Calculated properties

Calculations on the recoil ejection of HfCl from the surface of monoclinic HfO₂(1̄11), starting from the bare surface, with 2 Cl put in place of O at 3.1 per nm² (kick along the outward normal to the group HfCl as a whole with ligands that it shared with its neighbours, which has 4 Hf-O, 1 Hf-Cl and 1 Cl-Hf bonds to the surface and whose Hf lies 2.33 Å below the highest atom, 1.31 nm² cell at 0 K) with r2SCAN molecular dynamics (remark: not checked against measurements) yield an outward E_kin of HfClO₂ after escape (estimate for 25.31 eV recoil) of 1.36 eV and an outward E_kin of HfClO₂ after escape (estimate for 28.02 eV recoil) of 4.43 eV.